Calculated properties

Q: What does MACE-MPA-0 (machine-learned potential) give for O12 Si1 Sn5 (Cm, monoclinic) (remark: doubtful: the cell and its end members may not have kept one structure)?
A: The energy of mixing from SiO2 and SnO2 in the Ibam structure is 48.27 meV/atom.

Task: estimate the PBEsol result for SnSi2O6 (Ima2) (remark: doubtful: the cell and its end members may not have kept one structure).
Answer: energy of mixing from SiO2 and SnO2 in the Ibam structure 43.34 meV/atom